Within optB88-vdW//rev-vdW-DF2, CH3 adsorbed on the Al-terminated Al3Ti(110) surface pre-covered by 12.1 C nm⁻² (supercell area of 1.4 nm²) (remark: the same calculation in rev-vdW-DF2 missed its lab check on clean surfaces; the surface itself rearranges; the layer rearranges into a lower form than its reference; the search may have missed a lower arrangement of the layer; may include a further rebuilding of the surface) is found to have a chemisorption or physisorption energy (negative if bound) of -2.48 eV and a ΔΔE_ads vs. clean surface (positive = weaker binding) of -0.53 eV. Ni(EtCp)2 adsorbed on Ni/Si-terminated NiSi(111) precovered with 2.6 N(CH3)2 per nm² (1.54 nm² cell) was studied in RPBE//rev-vdW-DF2 (remark: the same calculation in rev-vdW-DF2 missed its lab check on clean surfaces), where its chemisorption or physisorption energy (negative if bound) equals 0.70 eV and its ΔΔE_ads vs. clean surface (positive = weaker binding) equals 1.29 eV. SiF4 adsorbed on GaN(0001), with OH on three in four of the top Ga atoms and H2O on the rest (coverage 0.95 per nm², intact) was studied in rev-vdW-DF2//r²SCAN+rVV10 (remark: not checked against measurements; the slab has an unscreened polarization field; the surface is metastable, as it has a lower form; a bond of the surface opens), where its E_slab+ads − E_slab − E_ads,free equals -0.84 eV. the AlH(CH3)2/IrAl(110) adsorption system (Al/Ir-terminated, 2.9 CH2CHCH2/nm² preadsorbed) (supercell area of 1.02 nm²) was studied in RPBE//rev-vdW-DF2 (remark: the same calculation in rev-vdW-DF2 missed its lab check on clean surfaces), where its chemisorption or physisorption energy (negative if bound) equals -1.69 eV. MoHCp(CO)3 adsorbed on Mo(110) precovered with 1.7 (Cp) per nm² (1.75 nm² cell) was studied in RPBE//rev-vdW-DF2 (remark: the same calculation in rev-vdW-DF2 missed its lab check on clean surfaces; an adsorbed state may be short-lived; it may split as it lands), where its chemisorption or physisorption energy (negative if bound) equals -2.77 eV. Within rev-vdW-DF2, HI adsorbed on Al-terminated θ-CuAl2(001) precovered with 19.2 H per nm² (1.46 nm² cell) (remark: this method missed its lab check on clean surfaces; the surface itself rearranges) is found to have a chemisorption or physisorption energy (negative if bound) of -0.21 eV. (CH3)3CNH2 adsorbed on Rh(111) precovered with 3.0 PF3 per nm² (1.01 nm² cell) was studied in rev-vdW-DF2 (remark: this method missed its lab check on clean surfaces), where its chemisorption or physisorption energy (negative if bound) equals -1.68 eV and its ΔΔE_ads vs. clean surface (positive = weaker binding) equals -0.24 eV. Within rev-vdW-DF2//r²SCAN+rVV10, CoCp2 adsorbed on hydroxylated bixbyite In2O3(111), with 3.4 bridging OH per nm² (non-dissociative adsorption, θ = 0.56 nm⁻²) (remark: not checked against measurements; the gap nearly closes, so it's sensitive to the cell and method) is found to have an E_slab+ads − E_slab − E_ads,free of -1.17 eV. Within r²SCAN+rVV10//rev-vdW-DF2, Si2H6 on Si-terminated tetragonal WSi2(112) with 14.5 preadsorbed Si atoms/nm² (supercell area of 1.24 nm²) (remark: the same calculation in rev-vdW-DF2 missed its lab check on clean surfaces; the surface itself rearranges; the layer rearranges into a lower form than its reference; an adsorbed state may be short-lived; the search may have missed a lower arrangement of the layer) is found to have a chemisorption or physisorption energy (negative if bound) of -0.66 eV and a ΔΔE_ads vs. clean surface (positive = weaker binding) of -0.27 eV. Within RPBE//rev-vdW-DF2, adsorbed cyclo-C(CH3)(SiCl3)CHCHCHCH on the Si-terminated (210) surface of HfSi (indexed with b < c < a) (remark: the same calculation in rev-vdW-DF2 missed its lab check) is found to have a chemisorption or physisorption energy (negative if bound) of 0.38 eV and a formation energy (gas-phase reference states: CH4, SiH4, HCl, H2) of 5.75 eV. HNMe2 adsorbed on bare 4H-SiC(11-20) (non-dissociative adsorption, θ = 0.93 nm⁻²) was studied in r²SCAN+rVV10 (remark: this method missed its lab check), where its E_slab+ads − E_slab − E_ads,free equals -2.37 eV. atomic Cl adsorbed on Ir(111) precovered with 4.8 AlCl per nm² (1.03 nm² cell) was studied in r²SCAN+rVV10//rev-vdW-DF2 (remark: the same calculation in rev-vdW-DF2 missed its lab check on clean surfaces), where its chemisorption or physisorption energy (negative if bound) equals -3.16 eV and its ΔΔE_ads vs. clean surface (positive = weaker binding) equals 0.24 eV. Within r²SCAN+rVV10, Zr(NEtMe)4 adsorbed on Ge(100)-(2×1), with one Cl on each dimer atom (non-dissociative adsorption, θ = 0.39 nm⁻²) (remark: not checked against measurements; the gap nearly closes, so it's sensitive to the cell and method; at best metastable, as a reacted form is lower in r2SCAN+rVV10) is found to have an E_slab+ads − E_slab − E_ads,free of -0.72 eV. MoO2Cl2 on the hydroxylated MgO(111) surface (bridging OH, 13.1 per nm²) (non-dissociative adsorption, θ = 1.09 nm⁻²) was studied in HSE06-D3//r²SCAN+rVV10 (remark: not checked against measurements; a bond of the surface opens), where its E_slab+ads − E_slab − E_ads,free equals -1.57 eV. Within RPBE//rev-vdW-DF2, NH3/Ru(10-15) precovered with p-cymene at a density of 0.6 nm⁻² (1.69 nm² cell, cymene: p-cymene) (remark: the same calculation in rev-vdW-DF2 missed its lab check on clean surfaces; the search may have missed a lower arrangement of the layer) is found to have a chemisorption or physisorption energy (negative if bound) of -0.71 eV. Within RPBE-D3//r²SCAN+rVV10, H2 adsorbed on hydroxylated monoclinic HfO2(001), with 7.6 bridging OH per nm² (coverage 0.95 per nm², intact) (remark: not checked against measurements) is found to have an E_slab+ads − E_slab − E_ads,free of -0.13 eV. the HCOOH/In0.5Ga0.5As(110) adsorption system with a bare substrate (non-dissociative adsorption, θ = 0.69 nm⁻²) was studied in RPBE-D3//r²SCAN+rVV10 (remark: the same calculation in r2SCAN+rVV10 missed its lab check; the alloy is an ordered stand-in), where its E_slab+ads − E_slab − E_ads,free equals -0.55 eV. Within HSE06-D3//r²SCAN+rVV10, CoCp(CO)2 adsorbed on fluorinated bixbyite Y2O3(111), with 3.1 bridging F per nm² (non-dissociative adsorption, θ = 0.52 nm⁻²) (remark: not checked against measurements) is found to have an E_slab+ads − E_slab − E_ads,free of -1.35 eV. HNMe2 adsorbed on GaAs(110), with one OH on each top Ga and one H on each top As (non-dissociative adsorption, θ = 0.74 nm⁻²) was studied in RPBE-D3//r²SCAN+rVV10 (remark: not checked against measurements; the surface is metastable, as it has a lower form; at best metastable, as a reacted form is lower in r2SCAN+rVV10; a bond of the surface opens), where its E_slab+ads − E_slab − E_ads,free equals -0.90 eV. dicobalt hexacarbonyl tert-butylacetylene adsorbed on bare rutile SnO2(110) (non-dissociative adsorption, θ = 0.78 nm⁻²) was studied in RPBE-D3//r²SCAN+rVV10 (remark: not checked against measurements; depends on the slab's thickness), where its E_slab+ads − E_slab − E_ads,free equals -0.91 eV. trisilylamine adsorbed on α-cristobalite SiO2(101) with 4.9 Si-CH3 per nm² (coverage 0.61 per nm², intact) was studied in r²SCAN+rVV10 (remark: not checked against measurements), where its E_slab+ads − E_slab − E_ads,free equals -0.34 eV. Within optB88-vdW//rev-vdW-DF2, atomic Cl adsorbed on Si-terminated IrSi(011) (axes b < a < c) precovered with 7.6 Cl per nm² (supercell area of 1.57 nm²) (remark: the same calculation in rev-vdW-DF2 missed its lab check on clean surfaces; the layer rearranges into a higher form than its reference, and a lower one may exist) is found to have a chemisorption or physisorption energy (negative if bound) of -2.46 eV and a ΔΔE_ads vs. clean surface (positive = weaker binding) of 1.15 eV. Within RPBE//rev-vdW-DF2, O2 adsorbed on Si/Ti-terminated C54-TiSi2(131) (axes a < b < c) (remark: the same calculation in rev-vdW-DF2 missed its lab check; some starts fell apart, so it may be short-lived) is found to have a chemisorption or physisorption energy (negative if bound) of -2.50 eV and a ΔE_f [H2O(g)/H2(g) reference] of 2.22 eV. Within r²SCAN+rVV10//rev-vdW-DF2, Ru(C6H6)(chd) adsorbed on Al-terminated RuAl(100) precovered with 1.9 CH3CH(CH2)CH3 per nm² (1.61 nm² cell, chd: 1,3-cyclohexadiene) (remark: the same calculation in rev-vdW-DF2 missed its lab check on clean surfaces) is found to have a chemisorption or physisorption energy (negative if bound) of -0.67 eV.